* cubic AlMn [Pm-3m, cubic], +1.6% biaxial strain in the (110) plane, other dimensions held: rSCAN density of states within about 0.2 eV of the Fermi level 0.468 states/eV per atom, mean Fermi velocity 5.664 10⁵ m/s, spin polarisation near the Fermi level -53.85 %, largest spin moment on one atom 3.560 μB [experimental value: unstrained AlMn (τ, P4/mmm): ordered moment 1.94 μB (for Mn)]